Task: estimate the r2SCAN meta-GGA result for orthorhombic MoGaZn2N4 (Pmn2_1).
Answer: formation energy -0.33 eV atom⁻¹

Task: estimate the the RPA on formation and cohesion (on r²SCAN's orbitals) result for r-BS.
Answer: RPA-calculated E_form -0.54 eV atom⁻¹ and RPA cohesive energy 4.70 eV atom⁻¹

Task: estimate the r2SCAN meta-GGA result for orthorhombic Rh4CoNa2B4 (Fmmm).
Answer: ρ 6.63 g/cm³, E_coh per atom 5.11 eV atom⁻¹ and D(E_F) 0.445 per eV per atom

Task: estimate the r²SCAN+U result for monoclinic TaTiO4 (P2_1/c).
Answer: calculated smallest direct band-gap energy E_g,dir 1.03 eV

Task: estimate the HSE06 hybrid DFT result for tetragonal ordered Mg0.5Zn0.5Te (P-4m2).
Answer: calculated energy band gap 2.47 eV

Q: What does r2SCAN meta-GGA give for monoclinic WBa2PN5 (Pm)?
A: The ρ is 5.54 g/cm³, the ΔE vs. competing phases is 22 meV/atom and the E_coh per atom is 5.37 eV atom⁻¹.

Task: estimate the r²SCAN+rVV10 result for trigonal MgSc2GeP4 (P3m1).
Answer: net spin moment 0.00 μB per atom

Task: estimate the r2SCAN meta-GGA result for hexagonal CdNaAs (P6_3mc).
Answer: half-Heusler (C1_b) relative energy E_rel 6 meV/atom